GGA-PBEsol run on Ga4PAs2Sb (space group Pmm2) finished: mass density = 5.176 g/cm^3, average nearest-neighbour interatomic distance = 2.428 Å, lattice parameter along the a axis = 4.046 Å, lattice constant b = 8.104 Å, c lattice constant = 5.689 Å, mean separation ⟨d⟩ between gallium and its 4 closest neighbors = 2.477 Å